Computed values

compound & case & functional & remark & number of contacts per unit area between film O and electrode Fe atoms [per nm²] & shortest O(film)–Fe(electrode) distance [Å] & mean interfacial bond length between film O and electrode Fe [Å] & number of contacts per unit area between film Ti and electrode Fe atoms [per nm²] & shortest Ti(film)–Fe(electrode) distance [Å] & mean interfacial bond length between film Ti and electrode Fe [Å] \\
\hline
short-circuited Fe(001)/PbTiO$_{3}$(001)/Fe(001) capacitor with a tetragonal P4mm film & 17 cation planes thick, ending in TiO2, bcc Fe strained to fit the film, abrupt single-domain model, at the interface that the polarization points away from & r2SCAN+rVV10 & not checked against measurements & 13.3 & 1.92 & 1.92 & 26.6 & 3.00 & 3.00 \\